First-principles data

BiGaIr2S6 in P21/m, no. 11, Mn_Ir, site 2e at 0.25 0.25 0.75 / r²SCAN with HSE06 band edges (remark: further charges may be stable) / acceptor level (0/1-) above Ev: 0.61 eV / acceptor level (0/1-) below Ec: 1.03 eV